formula	symmetry	method	result
GaMoO4	I41md	r2SCAN+U	d<sub>33</sub>,max 7.4 pC/N; maximum longitudinal piezoelectric constant e<sub>33</sub> 2.25 C/m²; maximum e<sub>31</sub>,f 0.84 C/m²; d<sub>h</sub> 4.7 pC/N; minimum principal strain per unit electric field along the polar axis -1.3 pC/N; max. piezoelectric shear coefficient d<sub>shear</sub> 6.8 pC/N
CrAl<sub>3</sub>O<sub>6</sub>	R3, rhombohedral	r2SCAN+U	d<sub>33</sub>,max 1.5 pC/N; maximum longitudinal piezoelectric constant e<sub>33</sub> 0.51 C/m²; maximum e<sub>31</sub>,f 0.31 C/m²; d<sub>h</sub> 1.3 pC/N; minimum principal strain per unit electric field along the polar axis 0.3 pC/N; max. piezoelectric shear coefficient d<sub>shear</sub> 2.6 pC/N
Li2Al2CrSbO8	Cm	r2SCAN+U	d<sub>33</sub>,max 1.3 pC/N; maximum longitudinal piezoelectric constant e<sub>33</sub> 0.24 C/m²; maximum e<sub>31</sub>,f 0.32 C/m²; d<sub>h</sub> 0.3 pC/N; max. piezoelectric shear coefficient d<sub>shear</sub> 2.9 pC/N
MoCr<sub>3</sub>O<sub>6</sub>	R3, rhombohedral	r2SCAN+U	d<sub>33</sub>,max 1.3 pC/N; maximum longitudinal piezoelectric constant e<sub>33</sub> 0.35 C/m²; maximum e<sub>31</sub>,f 0.16 C/m²; d<sub>h</sub> 0.9 pC/N; minimum principal strain per unit electric field along the polar axis -0.2 pC/N; max. piezoelectric shear coefficient d<sub>shear</sub> 1.8 pC/N
PaGaMn<sub>2</sub>O<sub>6</sub>	R3, rhombohedral	r2SCAN	d<sub>33</sub>,max 14.5 pC/N; maximum longitudinal piezoelectric constant e<sub>33</sub> 1.70 C/m²; maximum e<sub>31</sub>,f 0.78 C/m²; d<sub>h</sub> 11.49 pC/N; minimum principal strain per unit electric field along the polar axis 1.3 pC/N; max. piezoelectric shear coefficient d<sub>shear</sub> 26.8 pC/N